crystal; system; theory; remark; result
adsorbed Mo(HBr)(NH)Br2 on β-phase Mo2N(001) with a mixed Mo–N termination; -; rev-vdW-DF2; some starts fell apart, so it may be short-lived; "Mo-N bond length of the adsorbed species 2.02 Å; N-H bond length of the adsorbed species 1.03 Å"
amorphous In-Ga-Zn oxide (In:Ga:Zn = 2:1:1); "In atom (bonded to 5 O; 2.69 Å from the defect) at an O vacancy (charge +2; the missing O was bonded to 3 In and 1 Zn; nearest metals In at 2.2 Å, In at 2.6 Å, Zn at 2.7 Å, In at 2.7 Å and In at 3.3 Å)"; DFT-r2SCAN; "such values missed their lab check, which had only other elements; a learned potential made the glass; includes a lasting rearrangement of the glass"; "¹¹⁵In C_Q 244 MHz; quadrupole asymmetry parameter η 0.58"
vacuum-separated HfO2 (001) slab containing 6 cation planes and constructed from the non-centrosymmetric orthorhombic structure (space group Pca2_1); polar axis along c, under -1.5% biaxial strain, clean surfaces labeled by the as-cut polarization; r2SCAN on r2SCAN+rVV10 geometries; "not checked against measurements; the film left that phase as it relaxed, and what it became depends on the search"; "(E_slab − N·E_bulk)/(2A), with E_bulk at the same strain as the slab 1.533 J/m2; formation energy from unstrained monoclinic (P21/c) bulk 498.6 meV per cation; vacuum level on the side the polarization points toward minus that on the opposite side 0.00 eV"
reaction Ru(tmm)(CO)3* → Ru(CO)3* + tmm* on Ru(0001) precovered with 1.9 tmm per nm²; 1.59 nm² cell, tmm: trimethylenemethane; optB88-vdW//rev-vdW-DF2; "the same calculation in rev-vdW-DF2 missed its lab check on clean surfaces' barriers; DFT didn't follow the whole path"; "transition-state energy relative to the adsorbed reactant 1.25 eV; Ea,app (from the gas-phase reactant) -1.77 eV"
stepped Ir(211) with one top-plane Ir atom replaced by Ag; -; rev-vdW-DF2; -; "height h of Ag above the top atoms of the bare surface 0.31 Å; off-center displacement of Ag 0.32 Å; r(Ag–nearest Ir) 2.84 Å; Bader net atomic charge Q(Ag) 0.12 e; largest host-lattice atomic displacement u_max 0.09 Å"
bare Cu(111) slab; "reaction [C6H4S]H* + RuO4 → [C6H4S]ORuO2(OH)* at a full inhibitor layer of benzenethiol (bound by PhSH → C6H5S* + ½ H2; 5.4 per nm²), 1.48 nm² of surface per supercell"; rev-vdW-DF2//r2SCAN+rVV10; not checked against measurements; "ETS relative to the separated reactants 0.10 eV; reaction energy from the separated reactants to the adsorbed products -1.39 eV"
gaseous Pd(hfac)⁺; singlet, cation of: (hexafluoroacetylacetonato)palladium; ωB97X-D3(BJ); -; "Pd–O interatomic distance (central atom to ligand) 1.904 Å; angle subtended at Pd by two O atoms 96 deg"
α-cristobalite SiO2(101) terminated by 4.9 non-geminal single silanol groups per nm²; "reaction O-Hf(NEtMe)3* + H2O + H2O → O-Hf(NEtMe)2(OH)* + HNEtMe + H2O (co-reactant's ligand exchange; following O-H* + Hf(NEtMe)4 → O-Hf(NEtMe)3* + HNEtMe; the grafted Hf is bonded to one O and one OH of the surface), slab model with a 1.63 nm² lateral cell"; r2SCAN+rVV10; -; "d(H–O) at the TS (bond formed) 1.42 Å; d(H–N) at the TS (bond formed) 1.33 Å; d(Hf–O) at the TS (bond formed) 2.28 Å; TS bond length of the shorter of the two O–H bonds that are cleaved 1.06 Å; R(O-H) in the transition-state geometry, longer of the two bonds broken 1.19 Å; transition-state interatomic distance of the Hf–N bond broken in the reaction 2.21 Å"
the gas-phase reaction vtms → CH3CHCH2 + Si(CH3)2; vtms: vinyltrimethylsilane, SiC5H12; r2SCAN-D4//PBE0-D3(BJ); not checked against measurements; ΔrH(298 K) 274.7 kJ mol⁻¹
H_i defect in amorphous In-Ga-Zn oxide, cation ratio In:Ga:Zn = 10:1:1; -; HISS; "a learned potential made the glass; not checked against measurements"; site-to-site standard deviation of the minimum single-hop proton migration barrier to another O, q = +1 0.26 eV
AlAs (aluminium arsenide); palladium interstitial, optimal growth conditions for doping, Pd at -0.75 eV on a chemical-potential scale where the pure element is 0; r2SCAN with HSE06 band edges; "a lower state may be missing; the defect may not keep this charge in a larger cell; an unsure finite-size correction; not checked against measurements"; formation energy (charge +3, Fermi level at VBM) 2.12 eV
Al vacancy complexed with substitutional O on the N site at the 180° (11-20) domain wall in wurtzite AlN; armchair-type inversion boundary, defect complex of charge -2 at fractional coordinates (0.333, 0.667, 0) and (-0.333, 0.333, 0) of the nonpolar parent phase, one per 107 Å² of wall; r2SCAN+rVV10; -; "min. O bond length (most stable DW site) 1.79 Å; QTAIM (Bader) net charge of O at its lowest-energy position at the domain wall -1.76 e; distance from O to its nearest bonded neighbour in the preferred domain 1.80 Å; Bader charge on O in the energetically favored domain -1.75 e"
gas-phase reaction HfCp2Cl2 + Si(OH)3(Si(OH)3) → Hf(Si(OH)3)Cp2Cl + SiCl(OH)3; "second reactant: a molecular model of an oxygen vacancy, which is an Si-Si bond; surface modeled: silica"; transition-state theory with Eckart tunneling on PBE0-D3(BJ)//ωB97X-D3(BJ); "not checked against measurements; another of the model's groups binds in the highest saddle, which may lie too low"; "log₁₀ of the rate coefficient in cm³ molecule⁻¹ s⁻¹ at 100 °C in the high-pressure limit -33.6; log₁₀ of the rate coefficient in cm³ molecule⁻¹ s⁻¹ at 200 °C in the high-pressure limit -30.2; log₁₀ of the rate coefficient in cm³ molecule⁻¹ s⁻¹ at 300 °C in the high-pressure limit -28.1; log₁₀ of the rate coefficient in cm³ molecule⁻¹ s⁻¹ at 400 °C in the high-pressure limit -26.5"
Sn substituting for Cu at the (101)[010] symmetric tilt grain boundary in θ-CuAl2; one solute atom per 0.92 nm²; RPBE; "not checked against measurements; a lower structure of the clean boundary exists"; segregation energy at the most stable site, relative to a substitutional site in bulk CuAl2 (negative = favorable segregation) -0.35 eV
amorphous In-Ga-Zn oxide (In:Ga:Zn = 1:1:2); "O atom (bonded to 1 In, 1 Ga and 2 Zn; 2.43 Å from the defect) at an O vacancy (charge +2; the missing O was bonded to 2 In and 2 Zn; nearest metals In at 2.0 Å, Zn at 2.4 Å, In at 2.5 Å, Zn at 3.2 Å and Zn at 3.3 Å)"; HSE06 on r2SCAN geometries; "such values missed their lab check; a learned potential made the glass; includes a lasting rearrangement of the glass"; ¹⁷O quadrupole coupling constant (C_Q) -3.13 MHz
an isolated pair of neutral C and N atoms; lowest electronic state found, the interaction energy over the bare nuclei's repulsion; scalar-relativistic r2SCAN; not checked against measurements; "screening function at r = 0.25 Å 0.273; screening function at r = 0.3 Å 0.220; screening function at r = 0.35 Å 0.182; screening function at r = 0.4 Å 0.154; screening function at r = 0.45 Å 0.130; screening function at r = 0.5 Å 0.108"